Formula, Space group, Case, Method, Theoretical band gap [eV]
Al2In2PAsSb2, No. 42, -, HISS, 1.2
V2Mn3Al, No. 65, +1.6% uniaxial strain along [100], PBEsol+DMFT, 0.0
Ru5Al3, No. 187, -, SCAN, 0.0
WMoRu5Ag, Amm2, -, PBEsol+DMFT, 0.0
CoAl3, No. 63, on the lattice of AgAl3, DFT-LDA, 0.0
Na2BrCl, No. 123, 1 + 1 superlattice, SCAN0, 7.0
Ca4SSe3, No. 65, "-3.6% biaxial strain in the (001) plane, other dimensions held", DFT (PBEsol), 1.6
W3Te5S, No. 8, -, HSE06 hybrid DFT, 1.3